| formula | symmetry | method | result |
|---|---|---|---|
| Ta12O29(PO4) | C2, No. 5 | r2SCAN | g(EF) 0.18 per eV per atom |
| Sc3Mn3Al7Si5 (scandium manganese aluminum silicide) | P63/mmc, No. 194 | r2SCAN | shortest Mn–Si bond length 2.38 Å; shortest Mn–Al bond length 2.51 Å; shortest Sc–Si bond length 2.68 Å; nearest-neighbour Al–Al distance 2.75 Å |
| strontium cobaltite | C2/c, No. 15 | HSE06 | theoretical E_gap 2.92 eV |
| La2MgGeN | P4/mmm | r2SCAN | shortest Mg–N bond length 2.15 Å; shortest La–N bond length 2.55 Å; shortest La–Ge bond length 3.34 Å |
| Mo2AsS2 | P21/m, No. 11 | r2SCAN | plasma frequency 2.64 eV; r.m.s. Fermi speed 3.77 ×10⁵ m/s; bulk resistivity × electron mean free path 29.1 ×10⁻¹⁶ Ω m²; lowest free-carrier plasma energy 1.22 eV; highest plasma frequency ωp in any direction 3.44 eV; product of bulk resistivity and mean free path (ρ0λ) along the optimal axis 18.3 ×10⁻¹⁶ Ω m² |
| PbBOF3 | P21/c, No. 14 | r2SCAN+rVV10 | electron DOS mass mde 0.95 m_0; effective density of states in the conduction band at 300 K 2.3e+19 cm^-3; energy offset of the second conduction band from the first 0.11 eV; effective hole mass 2.7 m_0; hole density-of-states effective mass 4.4 m_0; valence band effective density of states Nv at 300 K 2.3e+20 cm^-3 |
| Mg-Hf-Zr compound MgHfZr | I4mm, No. 107 | r2SCAN | average Bader volume of Mg 10.6 Å3; average Bader volume of Hf 32.8 Å3; average Bader volume of Zr 25.7 Å3 |
| KPb2PuBr8 (potassium lead plutonium bromide) | P2/m, No. 10 | r2SCAN+rVV10 | E_hull 66 meV atom⁻¹; E_coh 3.35 eV per atom; density 5.07 g/cm³; SOC-corrected formation energy -1.397 eV per atom |
| Y-Ti-Co compound YTiCo2 | P4/mmm, No. 123 | r2SCAN | shortest Ti–Co bond length 2.58 Å; shortest Y–Co bond length 2.95 Å |
| La-Co-Cu compound LaCo3Cu2 | P6/mmm, No. 191 | r2SCAN | L* 81; a* (CIELAB colour) -2; b* coordinate in CIELAB colour space 1; C*ab 2 |
| Cs3KTl2H6 (cesium potassium thallium hydride) | P-3m1, No. 164 | HSE06 | theoretical minimum direct band gap 2.58 eV; theoretical Eg (with SOC) 2.04 eV; theoretical minimum direct band gap with spin-orbit coupling 2.42 eV |
| Sr-Mg-Ir compound SrMg2Ir2 | I4/mmm, No. 139 | r2SCAN | Vzz(Sr) 3.88 ×10²¹ V/m²; EFG asymmetry parameter η at the Sr site 0.00; magnitude of the Sr quadrupole coupling constant 28.6 MHz; max. NQR freq. (Sr) 4.77 MHz; Vzz(Mg) 0.75 ×10²¹ V/m²; EFG asymmetry parameter η at the Mg site 0.00 |